Simulation summary

We ran HSE06 on r2SCAN geometries on a Ga atom (bonded to 4 O; 2.68 Å from the defect) at an O vacancy holding two H (charge 0; as two H on metals; the missing O was bonded to 3 Ga; nearest metals Ga at 1.6 Å, Ga at 1.8 Å, Ga at 2.7 Å, Ga at 2.8 Å and Ga at 3.4 Å) in amorphous Ga<sub>2</sub>O<sub>3</sub> (remark: such values missed their lab check; a learned potential made the glass; the sign means little, as η is near 1) and found that its nuclear quadrupole coupling constant C_Q of ⁷¹Ga is 5.8 MHz.
When a Ga atom (bonded to 4 O at 1.82 to 1.86 Å) in In-Ga-Zn oxide (amorphous, 1:1:4 metal atomic ratio) (pristine, quenched model 1) is calculated with r2SCAN with semicore states (remark: such values missed their lab check; a learned potential made the glass), the nuclear quadrupole coupling constant C_Q of ⁷¹Ga is -13.5 MHz.
When a Ga atom (bonded to 5 O at 1.88 to 2.06 Å) in In-Ga-Zn oxide (amorphous, 4:2:3 metal atomic ratio) (pristine, quenched model 6) is calculated with DFT-r2SCAN (remark: such values missed their lab check; a learned potential made the glass), the nuclear quadrupole coupling constant C_Q of ⁷¹Ga is 6.4 MHz and the quadrupolar asymmetry is 0.66.
When a Ga atom (bonded to 5 O; 2.89 Å from the defect) at interstitial H (charge +1; as a hydroxyl; nearest metals Ga at 2.4 Å, Zn at 2.4 Å, Zn at 2.5 Å, Zn at 2.8 Å and Ga at 2.9 Å) in amorphous InGaZnO<sub>4</sub> is calculated with HSE06 on r2SCAN geometries (remark: such values missed their lab check; a learned potential made the glass), the nuclear quadrupole coupling constant C_Q of ⁷¹Ga is 12.5 MHz.
We ran HSE06 on r2SCAN geometries on a Ga atom (bonded to 5 O; 2.56 Å from the defect) at interstitial H (charge +1; as a hydroxyl; nearest metals Ga at 2.4 Å, Ga at 2.6 Å, Ga at 2.6 Å, Ga at 2.8 Å and Ga at 3.4 Å) in amorphous Ga-Zn-O with Ga:Zn = 5:1 (remark: such values missed their lab check; a learned potential made the glass; includes a lasting rearrangement of the glass; the sign means little, as η is near 1) and found that its nuclear quadrupole coupling constant C_Q of ⁷¹Ga is 18.8 MHz.
We ran DFT-r2SCAN on a Ga atom (neighbours O at 1.85, 1.89, 1.97 and 2.20 Å; H at 1.71 Å; nearest metal Ga at 2.82 Å; 1.71 Å from the defect) at an O vacancy holding one H (charge +1; as H on metal; the missing O was bonded to 1 In, 1 Ga and 1 Zn; nearest metals Zn at 1.7 Å, Ga at 2.0 Å, In at 2.6 Å, Ga at 3.1 Å and Ga at 3.2 Å) in In-Ga-Zn oxide (amorphous, 1:3:2 metal atomic ratio) (remark: such values missed their lab check; a learned potential made the glass) and found that its nuclear quadrupole coupling constant C_Q of ⁷¹Ga is 19.4 MHz and its quadrupolar asymmetry is 0.47.
When a Ga atom (bonded to 4 O; 3.53 Å from the defect) at an O vacancy (charge +2; the missing O was bonded to 2 Ga and 2 Zn; nearest metals Ga at 1.8 Å, Zn at 2.3 Å, Zn at 2.6 Å, Ga at 2.6 Å and Zn at 3.0 Å) in amorphous Ga-Zn-O with Ga:Zn = 2:1 is calculated with LAK on r2SCAN geometries (remark: such values missed their lab check; a learned potential made the glass; includes a lasting rearrangement of the glass), the nuclear quadrupole coupling constant C_Q of ⁷¹Ga is 22.5 MHz.
We ran HSE06 on r2SCAN geometries on a Ga atom (bonded to 5 O at 1.83 to 2.03 Å) in amorphous In-Ga-O with In:Ga = 2:1 (pristine, quenched model 1) (remark: such values missed their lab check; a learned potential made the glass) and found that its nuclear quadrupole coupling constant C_Q of ⁷¹Ga is 6.7 MHz.
When a Ga atom (bonded to 4 O at 1.78 to 2.12 Å) in In-Ga-Zn oxide (amorphous, 3:1:1 metal atomic ratio) (pristine, quenched model 4) is calculated with LAK on r2SCAN geometries (remark: such values missed their lab check; a learned potential made the glass), the nuclear quadrupole coupling constant C_Q of ⁷¹Ga is 37.2 MHz.
When a Ga atom (with a share of the trapped electrons; neighbours O at 1.90, 1.91 and 1.98 Å; nearest metal Ga at 2.67 Å; 1.31 Å from the defect) at an O vacancy (charge 0; the missing O was bonded to 1 In and 2 Ga; nearest metals Ga at 1.3 Å, Ga at 1.7 Å, In at 2.5 Å, Ga at 3.1 Å and Ga at 3.4 Å) in In-Ga-Zn oxide (amorphous, 1:4:1 metal atomic ratio) is calculated with DFT-r2SCAN (remark: such values missed their lab check; a learned potential made the glass; the sign means little, as η is near 1), the nuclear quadrupole coupling constant C_Q of ⁷¹Ga is 27.3 MHz and the quadrupolar asymmetry is 0.85.
When a Ga atom (bonded to 4 O; 3.83 Å from the defect) at an O vacancy (charge +2; the missing O was bonded to 3 Ga; nearest metals Ga at 2.0 Å, Ga at 2.1 Å, Ga at 2.5 Å, In at 3.0 Å and Ga at 3.3 Å) in amorphous In-Ga-O with In:Ga = 1:5 is calculated with HSE06 on r2SCAN geometries (remark: such values missed their lab check; a learned potential made the glass), the nuclear quadrupole coupling constant C_Q of ⁷¹Ga is 18.4 MHz.
When a Ga atom (bonded to 4 O; 2.93 Å from the defect) at interstitial H (charge +1; as a hydroxyl; nearest metals Zn at 2.5 Å, Zn at 2.5 Å, Zn at 2.5 Å, Zn at 2.9 Å and Ga at 2.9 Å) in amorphous Ga-Zn-O with Ga:Zn = 1:2 is calculated with LAK on r2SCAN geometries (remark: such values missed their lab check; a learned potential made the glass), the nuclear quadrupole coupling constant C_Q of ⁷¹Ga is 10.9 MHz.
When a Ga atom (bonded to 5 O; 2.43 Å from the defect) at interstitial H (charge +1; as a hydroxyl; nearest metals Ga at 2.4 Å, Ga at 2.4 Å, Zn at 2.4 Å, Ga at 2.7 Å and Zn at 2.8 Å) in amorphous In-Ga-Zn oxide (In:Ga:Zn = 1:2:1) is calculated with DFT-r2SCAN (remark: such values missed their lab check; a learned potential made the glass), the nuclear quadrupole coupling constant C_Q of ⁷¹Ga is 14.1 MHz and the quadrupolar asymmetry is 0.63.
We ran DFT-r2SCAN on a Ga atom (bonded to 5 O; to 4 O without the defect; 2.50 Å from the defect) at interstitial H (charge -1; as a hydroxyl; nearest metals Ga at 2.5 Å, In at 2.6 Å, Ga at 2.6 Å, In at 2.8 Å and Ga at 2.9 Å) in amorphous In-Ga oxide (In:Ga = 1:2) (remark: such values missed their lab check; a learned potential made the glass; metals trap two of the electrons, and in HSE06 such forms are almost never as stable as charge +1; includes a lasting rearrangement of the glass) and found that its nuclear quadrupole coupling constant C_Q of ⁷¹Ga is -13.6 MHz and its quadrupolar asymmetry is 0.67.
We ran DFT-r2SCAN on a Ga atom (bonded to 4 O at 1.82 to 1.92 Å) in In-Ga-Zn oxide (amorphous, 4:1:1 metal atomic ratio) (pristine, quenched model 3) (remark: such values missed their lab check; a learned potential made the glass) and found that its nuclear quadrupole coupling constant C_Q of ⁷¹Ga is -13.5 MHz and its quadrupolar asymmetry is 0.85.
We ran LAK on r2SCAN geometries on a Ga atom (bonded to 4 O; 3.42 Å from the defect) at interstitial H (charge -1; as a hydroxyl; nearest metals In at 2.5 Å, Zn at 2.5 Å, In at 2.6 Å, In at 2.6 Å and Zn at 2.7 Å) in In-Ga-Zn oxide (amorphous, 2:1:1 metal atomic ratio) (remark: such values missed their lab check; a learned potential made the glass; metals trap two of the electrons, and in HSE06 such forms are almost never as stable as charge +1; the sign means little, as η is near 1) and found that its nuclear quadrupole coupling constant C_Q of ⁷¹Ga is 15.0 MHz.
We ran DFT-r2SCAN on a Ga atom (neighbours O at 1.84, 1.95, 1.96 and 1.98 Å; H at 1.76 Å; nearest metal In at 2.95 Å; 1.76 Å from the defect) at an O vacancy holding one H (charge +1; as H on metal; the missing O was bonded to 1 In and 2 Ga; nearest metals Ga at 2.1 Å, In at 2.3 Å, Ga at 2.7 Å, Ga at 3.3 Å and In at 3.5 Å) in amorphous In-Ga-O with In:Ga = 3:1 (remark: such values missed their lab check; a learned potential made the glass) and found that its nuclear quadrupole coupling constant C_Q of ⁷¹Ga is 11.2 MHz and its quadrupolar asymmetry is 0.36.
When a Ga atom (bonded to 4 O; 3.47 Å from the defect) at interstitial H (charge -1; as a hydroxyl; nearest metals Zn at 2.4 Å, In at 2.7 Å, In at 2.8 Å, Ga at 2.9 Å and In at 3.1 Å) in In-Ga-Zn oxide (amorphous, 2:2:1 metal atomic ratio) is calculated with LAK on r2SCAN geometries (remark: such values missed their lab check; a learned potential made the glass; metals trap two of the electrons, and in HSE06 such forms are almost never as stable as charge +1), the nuclear quadrupole coupling constant C_Q of ⁷¹Ga is -13.6 MHz.
When a Ga atom (bonded to 5 O; to 4 O without the defect; 3.12 Å from the defect) at an O vacancy holding one H (charge +1; as H on metal; the missing O was bonded to 1 In and 2 Zn; nearest metals Zn at 2.0 Å, Zn at 2.2 Å, In at 2.5 Å, Zn at 3.0 Å and In at 3.1 Å) in amorphous In-Ga-Zn oxide (In:Ga:Zn = 2:1:3) is calculated with LAK on r2SCAN geometries (remark: such values missed their lab check; a learned potential made the glass), the nuclear quadrupole coupling constant C_Q of ⁷¹Ga is 13.9 MHz.
When a Ga atom (bonded to 4 O; 2.91 Å from the defect) at interstitial H (charge +1; as a hydroxyl; nearest metals Ga at 2.3 Å, Zn at 2.5 Å, In at 2.6 Å, In at 2.9 Å and Ga at 2.9 Å) in In-Ga-Zn oxide (amorphous, 1:3:6 metal atomic ratio) is calculated with DFT-r2SCAN (remark: such values missed their lab check; a learned potential made the glass), the nuclear quadrupole coupling constant C_Q of ⁷¹Ga is -21.8 MHz and the quadrupolar asymmetry is 0.89.
We ran LAK on r2SCAN geometries on a Ga atom (bonded to 4 O at 1.84 to 1.88 Å) in amorphous In-Ga-Zn oxide (In:Ga:Zn = 5:1:3) (defect-free, quenched sample 4) (remark: such values missed their lab check; a learned potential made the glass) and found that its nuclear quadrupole coupling constant C_Q of ⁷¹Ga is 18.5 MHz.